{"formula": "Ra3HfSn2O9", "sg": "P-3m1", "xc": "r²SCAN", "electric field gradient V_zz at Hf [×10²¹ V/m²]": 0.50, "quadrupole asymmetry parameter for hafnium": 0.00, "abs(C_Q) for Hf [MHz]": 41.0, "highest Hf NQR frequency [MHz]": 8.79, "electric field gradient V_zz at Sn [×10²¹ V/m²]": 0.112, "quadrupole asymmetry parameter for tin": 0.00}
{"formula": "K₃Ac₂BiO₆", "sg": "C2/m", "xc": "r²SCAN", "nearest-neighbour bond length d(Bi–O) [Å]": 2.45, "nearest-neighbour bond length d(Ac–O) [Å]": 2.53, "nearest-neighbour bond length d(K–O) [Å]": 2.80}